Calculated properties

| formula | system | functional | length of the new Si-O bond in the product [Å] |
|---|---|---|---|
| α-cristobalite SiO2(101) with 4.9 single silanols per nm² | reaction O-H* + Si2H6 → O-SiH2(SiH3)* + H2 (first ligand exchange), 1.63 nm² cell | r²SCAN+rVV10 | 1.65 |